First-principles data

RhAsTe (P213) / PET-MAD-S 1.6 (machine-learned potential) / cell volume per atom: 19.9 Å^3/atom
trigonal Ta2Nb3WC6 (P3m1, trigonal) / r2SCAN / cell volume per atom: 11.0 Å^3/atom